Within r2SCAN+rVV10, the (110) surface of AgBi2O2(PO4) [Pna21] (slab: large) is found to have an adsorption energy of CO by the try's functional of -1.13 eV.